Computed values

## 6-layer stack of BN in Ab Bc Ab Bc Ca Bc stacking, bottom-up stacking notation, uppercase anions
optB86b-vdW results
remark: not checked against measurements
a (constrained to the monolayer lattice constant a$_{ML}$): 2.510 Å
potential step ΔV (upper minus lower vacuum): 146.4 mV
out-of-plane polarization P_2D (positive upward): 1.296 pC/m

## ZrSSe (S-Zr-Se from the bottom) on SnSe$_{2}$ bilayer sliding from AbC AbC to AbC BcA stacking, anion positions in capital letters, lowest plane first, strained to remove the lattice mismatch
rev-vdW-DF2 results
remark: not checked against measurements
lattice constant: 3.772 Å
change in the electrostatic potential offset (upper vacuum plateau minus lower): 21.0 mV
magnitude of ΔP_2D/2 on switching (out-of-plane dipole per unit area): 0.093 pC/m

## bilayer of GaSe-type Ga2SSe (S-Ga-Ga-Se from the bottom) sliding from AbbA BaaB to AbbA CbbC stacking, bottom-up stacking notation, uppercase anions
rev-vdW-DF2 results
remark: not checked against measurements
a (constrained to the monolayer lattice constant a$_{ML}$): 3.693 Å
change in the electrostatic potential offset (upper vacuum plateau minus lower): -0.5 mV
magnitude of ΔP_2D/2 on switching (out-of-plane dipole per unit area): 0.002 pC/m

## bilayer of GaSe-type GaInTe2 (Te-Ga-In-Te from the bottom) sliding from AbbA BaaB to AbbA CbbC stacking, bottom-up stacking notation, uppercase anions
LDA results
remark: not checked against measurements
a (constrained to the monolayer lattice constant a$_{ML}$): 4.118 Å
change in the electrostatic potential offset (upper vacuum plateau minus lower): -28.2 mV
magnitude of ΔP_2D/2 on switching (out-of-plane dipole per unit area): 0.125 pC/m
energy barrier for interlayer sliding away from AbbA CbbC stacking: 28.48 meV per unit cell
sliding barrier per area (out of AbbA CbbC stacking): 1.939 meV/Å²
energy barrier to sliding out of AbbA BaaB stacking: 22.30 meV per unit cell

## bilayer In$_{2}$S$_{3}$ in the α-In$_{2}$Se$_{3}$ structure, fourfold sides pointing away from the interface, on the sliding path from AbBcA BaCcB to AbBcA CbAaC stacking, P = 1 GPa along the layer normal, ABC notation starting at the bottom, uppercase for anion sites
optB86b-vdW results
remark: not checked against measurements; a layer's own planes slip at some shifts, so it may keep its form only by symmetry
a (constrained to the monolayer lattice constant a$_{ML}$): 3.882 Å
change in the electrostatic potential offset (upper vacuum plateau minus lower): -27.9 mV
magnitude of ΔP_2D/2 on switching (out-of-plane dipole per unit area): 0.123 pC/m

## AgLaP2Se6 monolayer with the CuInP2S6 prototype structure, P down, relaxed from a polar starting geometry
PBEsol results
remark: not checked against measurements
lattice constant: 6.615 Å
geometric thickness (between the outermost planes of atomic centers): 3.48 Å
out-of-plane polarization P_2D (positive upward): -2.11 pC/m
electrostatic potential difference (top vacuum minus bottom vacuum): -0.239 V

## antiparallel-stacked CdBr$_{2}$ bilayer (interlayer sliding, AbC AcB → AbC BaC), bottom-up stacking notation, uppercase anions
optB86b-vdW results
remark: not checked against measurements
a (constrained to the monolayer lattice constant a$_{ML}$): 3.967 Å
change in the electrostatic potential offset (upper vacuum plateau minus lower): -5.3 mV
magnitude of ΔP_2D/2 on switching (out-of-plane dipole per unit area): 0.023 pC/m
C11 component of the monolayer's 2D stiffness tensor: 29.5 N/m
C12 component of the monolayer's 2D stiffness tensor: 9.6 N/m

## a 6-layer stack of WSe2 in AbA BcB CaC BcB CaC BcB stacking, sites lettered from the bottom, anions in capitals
optB86b-vdW results
remark: not checked against measurements
a (constrained to the monolayer lattice constant a$_{ML}$): 3.297 Å
potential step ΔV (upper minus lower vacuum): -50.9 mV
out-of-plane polarization P_2D (positive upward): -0.451 pC/m

## antiparallel bilayer of H-WTe2 on PtS2 sliding from AbC AcA to AbC BaB stacking, anion positions in capital letters, lowest plane first, strained to remove the lattice mismatch
LDA results
remark: not checked against measurements
lattice constant: 3.496 Å
change in the electrostatic potential offset (upper vacuum plateau minus lower): -275.3 mV
magnitude of ΔP_2D/2 on switching (out-of-plane dipole per unit area): 1.219 pC/m
sliding barrier (out of AbC AcA stacking): 51.38 meV per unit cell
sliding barrier per area (out of AbC AcA stacking): 4.853 meV/Å²
barrier height for sliding out of AbC BaB stacking: 15.19 meV per unit cell

## AbBcBbA BcCaCcB → AbBcBbA CaAbAaC interlayer slide in parallel bilayer MoSi$_{2}$N$_{4}$, P = 2 GPa along the layer normal, ABC notation starting at the bottom, uppercase for anion sites
LDA results
remark: not checked against measurements
a (constrained to the monolayer lattice constant a$_{ML}$): 2.878 Å
change in the electrostatic potential offset (upper vacuum plateau minus lower): -427.8 mV
magnitude of ΔP_2D/2 on switching (out-of-plane dipole per unit area): 1.894 pC/m
energy barrier to lateral sliding of the layers: 17.96 meV per unit cell
barrier height per unit area along the sliding path: 2.503 meV/Å^2
ideal interlayer shear strength: 754 MPa